First-principles data

Crystal	Space group	Theory	Enthalpy of formation [eV/atom]
Se2Te2Y3	C2/m, no. 12	r2SCAN+rVV10	-1.9
S6ScY3	R-3, no. 148	r2SCAN+rVV10	-2.3